DFT-r2SCAN gives an O atom (bonded to 1 In, 1 Ga and 1 Zn; 2.54 Å from the defect) at interstitial H (charge -1; as a hydroxyl; nearest metals Zn at 2.3 Å, Ga at 2.3 Å, In at 2.6 Å, In at 2.8 Å and In at 2.8 Å) in low-density amorphous InGaZnO4 (4.75 g/cm³) (remark: not checked against measurements; a learned potential made the glass; it may ionize in a larger cell; metals trap two of the electrons, and in HSE06 such forms are almost never as stable as charge +1; includes a lasting rearrangement of the glass; without the cell's charged background, about 0.2 eV higher per unit of positive charge; with the core hole its sign may differ) a ΔEB(O 1s, initial state) with respect to the pristine-film O average of -0.37 eV and a defect-induced initial-state shift in the O 1s binding energy of the same atom of -0.35 eV.